{"compound": "rhombohedral Cs2Rb2Au7Sn2", "space_group": "R3m, No. 160", "method": "PBE", "remark": "doubtful: it includes the strain energy of another functional's geometry", "energy of mixing ΔE_mix (reference states: Cs4Au7Sn2 and Rb4Au7Sn2, both in space group R-3m) [meV/atom]": 0.570}